Computed values

When a neutral vacancy on the In sublattice (VIn) (site 1 of 4) in ordered In0.5Ga0.375Al0.125P (Pm) (32 atoms per supercell) is calculated with DFT (PBEsol), the calculated energy separation between the highest filled and lowest empty states is 0.000 eV.